| Compound | Symmetry | Theory | Mean distance d_avg of the 10 nearest atoms from the Zr site [Å] |
|---|---|---|---|
| monoclinic ZrPt2CoSi4 | Pm | PBE | 2.873 |